| Compound | Symmetry | Theory | Volume [Å³ per atom] |
|---|---|---|---|
| RhCoMnSi | F-43m | r²SCAN | 12.2 |
| Mn<sub>6</sub>Ba<sub>5</sub>C<sub>2</sub>P<sub>6</sub> | Cm | r²SCAN | 23.2 |